BaSrHf2O6 (space group P4/mmm) | MACE-MPA-0 (machine-learned potential) | average volume per atom: 14.5 Å³ per atom
Al2AsBi (space group R3m) | PBE+D3(BJ) | average volume per atom: 27.0 Å³ per atom